Computed values

Within scalar-relativistic r²SCAN, an isolated pair of neutral Al and Si atoms (lowest electronic state found) is found to have an E(next) − E(lowest) for the electron configurations found at R = 0.125 Å of 0.58 eV, an E(next) − E(lowest) for the electron configurations found at R = 0.15 Å of 0.12 eV, an E(next) − E(lowest) for the electron configurations found at R = 0.2 Å of 0.66 eV, an E(next) − E(lowest) for the electron configurations found at R = 0.25 Å of 0.92 eV, an E(next) − E(lowest) for the electron configurations found at R = 0.35 Å of 0.23 eV and an E(next) − E(lowest) for the electron configurations found at R = 0.4 Å of 0.33 eV.
a neutral Ni atom interacting with a second neutral Ni atom in vacuum (lowest electronic state identified) was studied in scalar-relativistic r²SCAN, where its E(next) − E(lowest) for the electron configurations found at R = 0.9 Å equals 0.15 eV, its E(next) − E(lowest) for the electron configurations found at R = 1 Å equals 0.26 eV, its E(next) − E(lowest) for the electron configurations found at R = 1.1 Å equals 0.08 eV, its E(next) − E(lowest) for the electron configurations found at R = 1.3 Å equals 0.11 eV, its E(next) − E(lowest) for the electron configurations found at R = 1.4 Å equals 0.31 eV and its E(next) − E(lowest) for the electron configurations found at R = 1.5 Å equals 0.14 eV.
Within scalar-relativistic r²SCAN, the yttrium–platinum neutral-atom pair in isolation (lowest electronic state identified) is found to have an E(next) − E(lowest) for the electron configurations found at R = 0.8 Å of 0.01 eV, an E(next) − E(lowest) for the electron configurations found at R = 0.9 Å of 0.50 eV, an E(next) − E(lowest) for the electron configurations found at R = 1 Å of 0.50 eV, an E(next) − E(lowest) for the electron configurations found at R = 1.1 Å of 0.46 eV, an E(next) − E(lowest) for the electron configurations found at R = 1.2 Å of 0.33 eV and an E(next) − E(lowest) for the electron configurations found at R = 1.3 Å of 0.14 eV.
the zinc–strontium neutral-atom pair in isolation (lowest electronic state identified) was studied in scalar-relativistic r²SCAN, where its E(next) − E(lowest) for the electron configurations found at R = 2.6 Å equals 0.09 eV, its E(next) − E(lowest) for the electron configurations found at R = 2.8 Å equals 0.18 eV, its E(next) − E(lowest) for the electron configurations found at R = 3 Å equals 0.42 eV, its E(next) − E(lowest) for the electron configurations found at R = 3.25 Å equals 0.67 eV and its E(next) − E(lowest) for the electron configurations found at R = 3.5 Å equals 0.88 eV.